Q: What does B3LYP-D4/C-PCM with 12 explicit outer waters give for Ge(C2O4)3²⁻ (aq) (octahedral, singlet, ligand bound by 6 carboxyl O; ligand, in any protonation state: oxalate)?
A: The mean Ge–O_carboxyl distance is 1.903 angstrom, the number of H-bonds donated by the solute to the outer waters is 0.00 and the number of H-bonds accepted by the solute from the outer waters is 7.